DFT results

DFT (r2SCAN) run on fluorinated rutile GeO2(110), with 5.6 terminal F and 5.6 bridging F per nm², recoil ejection of GeF from the surface, kick along the outward normal to the group GeF as a whole with ligands that it shared with its neighbours, which has 4 Ge-O, 1 Ge-F and 1 F-Ge bonds to the surface and whose Ge lies 1.96 Å below the highest atom, 1.07 nm² cell at 0 K finished: mean d_Ge-O to the surface prior to the kick = 1.86 Å, d(Ge–F) for the bond to the surface before the kick = 1.92 Å, d(F–Ge) for the bond to the surface before the kick = 1.92 Å, Ge-F interatomic distance within the group, before the kick = 1.92 Å, summed Bader atomic charges of the moiety before the momentum kick = 1.80 e, net atomic charge from Bader analysis of the Ge atom about to be kicked = 2.46 e